DFT results

Zn₂Hf₃Ta₂O₁₃ (space group P1, No. 1), no spin
functional: HSE06
calculated band gap: 4.9 eV

CuMgMn₃Ti₃O₁₂ (space group P1, No. 1)
functional: r²SCAN
calculated smallest valence-to-conduction band separation at the same k-point: 0.43 eV

LiAuI₄ (space group P2₁/c, No. 14)
functional: HSE06
calculated smallest valence-to-conduction band separation at the same k-point: 1.22 eV

Ca₄P₂O (space group I4/mmm, No. 139)
functional: r²SCAN
net spin moment: 0.0 μB per atom